First-principles data

- ordered In₀.₅Al₀.₅N [I4̄2d], C atom occupying a N lattice site, μi fixed by the host's decomposition phases: r2SCAN with HSE06 band edges formation energy with the Fermi level at midgap 3.89 eV
- β-Si₃N₄ [P6₃/m], C–C complex (C_Si–C_Si): hybrid DFT (HSE06) (remark: C_Si–C_Si(-4) may not be converged) transition level (2−/4−) above Ev 4.56 eV, transition level (2−/4−) below Ec 1.21 eV
- rutile HfO2 [P42/mnm], F on O's site, in the growth that favours it most: r2SCAN with HSE06 band edges formation energy with the Fermi level at midgap -1.31 eV
- alpha-Al₂O₃, Cl–Y complex (Cl_O–Y_Al): hybrid DFT (HSE06) metastable donor level (+/0) above Ev 7.98 eV, metastable donor level (+/0) below Ec 0.13 eV
- AgInTeS [I-42d], random alloy: r2SCAN+rVV10 E_form -0.4 eV/atom
- monoclinic ZrO₂ [P2₁/c], Mg–vacancy complex (Mg_Zr–Va_O): hybrid DFT (HSE06) acceptor level (0/−) above Ev 4.33 eV, acceptor level (0/−) below Ec 0.88 eV, double acceptor level (−/2−) above Ev 4.87 eV, double acceptor level (−/2−) below Ec 0.33 eV
- BaMgO₂ [P4/nmm], K atom occupying a Ba lattice site, optimal growth conditions for forming the defect: r2SCAN with HSE06 band edges (remark: further charges may be stable) ΔEf(q = +1) with the Fermi energy at the VBM 1.16 eV, ΔEf(q = 0) with the Fermi energy at the VBM 0.55 eV, ΔEf(q = -1) with the Fermi energy at the VBM 1.46 eV
- Ba2VN3 [Cmce], N vacancy, site 8f at 0 0.1 0.37: hybrid DFT (HSE06) (remark: further charges may be stable) double donor level (2+/+) above Ev 0.90 eV, double donor level (2+/+) below Ec 1.50 eV, donor level (+/0) above Ev 2.38 eV, donor level (+/0) below Ec 0.02 eV